monoclinic IGZO (space group P2/m, No. 10), Fe replacing Ga, Ga and Zn ordered in rows, charge 0, spin 5/2, about Cs symmetry, nucleus: O with 1 Ga at 1.87 Å, 2 Zn at 1.98 Å and 1 Fe at 2.17 Å, 2.17 Å from the atom with the most spin
functional: PBEsol on HSE06 geometries
isotropic hyperfine parameter a for ¹⁷O: -7.34 MHz
anisotropic part b of the ¹⁷O hyperfine interaction (A∥ = a$_{iso}$ + 2b): -2.84 MHz
integrated spin magnetization in the atom's Voronoi volume: 0.077 electrons

gaseous ReOF4⁻, singlet, anion of: tetrafluorooxorhenium
functional: PBE0-D3(BJ)//ωB97X-D3(BJ)
triplet energy relative to the singlet (without ZPE): 0.24 eV

amorphous In-Zn mixed oxide with a molar In-to-Zn ratio of 2:1, In atom (neighbours O at 2.08, 2.13, 2.13, 2.18, 2.25 and 2.49 Å; nearest metal Zn at 3.09 Å; 5.25 Å from the defect) at an O vacancy (charge +1; the missing O was bonded to 1 In and 2 Zn; nearest metals Zn at 1.8 Å, In at 2.1 Å, Zn at 2.5 Å, In at 3.5 Å and In at 3.5 Å)
functional: LAK on r2SCAN geometries
remark: not checked against measurements; a learned potential made the glass; the isotropic part lacks core polarization; this form is never the stable one in HSE06
isotropic hyperfine interaction with the indium-115 nucleus: 30.1 MHz
¹¹⁵In hyperfine coupling tensor principal component (smallest in magnitude): 28.7 MHz
¹¹⁵In hyperfine coupling tensor principal component (intermediate in magnitude): 28.8 MHz
principal hyperfine parameter A$_{ii}$ of ¹¹⁵In (largest in magnitude): 32.8 MHz

a-SiO$_2$ with an OH site density of 4.1 sites/nm², reaction [C4H10O2Si]H* + Hf(NMe2)4 → [C4H10O2Si]Hf(NMe2)3* + HNMe2 (Hf(NMe2)4 = tetrakis(dimethylamido)hafnium) at a full inhibitor layer of butyltrihydroxysilane (bound by Si(nBu)(OH)3 + H* → SiC4H11O2* + H2O; 2.8 per nm²), less one molecule per cell,, 1.45 nm² cell
functional: optB88-vdW//r2SCAN+rVV10
remark: not checked against measurements; from a constrained structure, not a true saddle; one patch of a glass that a learned potential made; the slab has a lower form
apparent activation energy relative to the separated reactants: -1.40 eV
barrier height measured from the adsorbed state: -0.14 eV

an extra Ir atom in amorphous MoN, relaxed from the largest voids, mean over sites
functional: r²SCAN
remark: this method missed its lab check; a learned potential made the glass; single hops understate the barrier to diffusion
lowest barrier for a single hop: 1.36 eV
E$_{sol}$(TS) of the lowest-barrier hop, ref. bulk Ir: 2.54 eV

hydroxylated monoclinic HfO2(-111), with 2.3 terminal OH and 2.3 bridging OH per nm², band of the umbrella of CH3 bonded to C (one mode per cell) at the reacting site after the step O-H* + ZnEt2 → O-ZnEt* + C2H6, 1.3 nm² cell
functional: rev-vdW-DF2
remark: not checked against measurements; the product may have lower forms
integrated IR absorption intensity per cell, polarised along the surface normal: 0.3 km/mol

HfO$_2$ (polar orthorhombic Pca2₁) doped with Sc on 18.8% of the cation sublattice and charge-balanced by vacancies on 4.69% of O sites, stress-free, one quasi-random Hf26Sc6O61 cell
functional: LDA
remark: the polar phase is strongly distorted; a more distorted form of the stress-free polar phase is lower
ε$_r$^S (static, mean): 38.0
clamped static relative permittivity along a (long axis): 20.8
clamped static relative permittivity along b: 26.6
low-frequency dielectric constant along [001], the polar axis, at constant strain: 66.6

clean AlN(0001) 2x2, Al adatom model, reaction AlCH3(g) → AlCH3* (adsorption of a growth species), 1.00 nm² cell
functional: RPBE//r2SCAN+rVV10
remark: not checked against measurements
E$_{ads}$ (negative for exothermic adsorption): -2.43 eV

diamond cubic Si (space group Fd-3m), interstitial Si, in its lowest form at each charge
functional: r²SCAN
Ω$_{rel}$ for q = -1 with E$_F$ at the valence-band maximum: 10.6 Å³
relaxation volume ΔV$_{rel}$ of the -1 charge state, Fermi energy at the conduction band edge: 13.5 Å³
lower bound over defect orientations of the formation energy change per unit tensile biaxial strain in the (001) plane, charge -1, Fermi level at VBM: -96 meV/%
(dE_f/dε_∥)_max over orientations, (001) biaxial strain, tension positive, q = -1, E$_F$ = E$_{VBM}$: -53 meV/%
strain sensitivity of the defect formation energy under [110] uniaxial tensile stress, signed minimum over orientations (q = -1, Fermi level at VBM): -85 meV/%
upper limit over orientations of the formation energy vs. tensile strain slope, uniaxial stress along [110], charge -1, Fermi energy at the valence band edge: 36 meV/%

SiI4 adsorbed on Si-terminated PtSi(011) (axes b < a < c)
functional: rev-vdW-DF2
remark: this method missed its lab check on binding energies; a pose with a barely broken bond is lower; some starts fell apart, so it may be short-lived
harmonic-oscillator adsorption free energy at 10 Pa, 200 °C: 0.61 eV
harmonic-oscillator adsorption free energy at 10 Pa, 300 °C: 0.87 eV
harmonic-oscillator adsorption free energy at 10 Pa, 400 °C: 1.13 eV

clean TiN(100), diethyl sulfide adsorbed, 1.16 nm² cell, gas at 10 Pa
functional: transition-state theory on r2SCAN+rVV10
remark: not checked against measurements
log10(equilibrium coverage) of the molecularly adsorbed species at 250 °C, as a fraction of sites and with reactions neglected: -3.0

lone Hf atom on free-standing graphene with a triangular tetravacancy (central C and its three neighbours missing) singly H-terminated at its 6 rim sites
functional: rev-vdW-DF2 on r2SCAN+rVV10 geometries
remark: not checked against measurements; assumes that the spin changes freely; leaving the opening costs more
E$_b$ for penetration through the sheet, from the landing site: 0.13 eV

bromine ad-atom on a single freestanding sheet of 2H-phase WS$_2$
functional: HSE06
remark: such values missed their lab check
(-/0) acceptor level above the valence band: 1.48 eV
(-/0) acceptor level below the conduction band: 0.88 eV
ε(0/-1) − E$_{vac}$: -4.63 eV

rutile magnesium fluoride, Zr replacing Mg
functional: HSE06
zero-phonon line (ZPL) for hole capture at q = +1: 5.34 eV
reorganization energy for hole capture by the q = +1 defect: 1.66 eV
mean phonon energy E$_{ph}$ for capture of a hole by the +1 charge state: 64 meV
Huang–Rhys factor (lower bound) for hole capture in the +1 charge state: 25.7
classical hole capture barrier from the configuration coordinate diagram (initial charge +1): 2.05 eV
PL peak position for radiative hole capture by the +1 charge state: 3.69 eV

gas-phase dissociative electron attachment e⁻ + SiMe3(CH2tBu) → SiMe3⁻ + CH2tBu
functional: PBE0-D3(BJ)//ωB97X-D3(BJ)
remark: not checked against measurements
reaction threshold energy from thermochemistry at 0 K: 2.87 eV

isolated Sr atom on a suspended pristine 1H-NbS$_2$ monolayer
functional: RPBE on rev-vdW-DF2 geometries
remark: not checked against measurements
E$_b$ for penetration through the sheet, from the landing site: 6.09 eV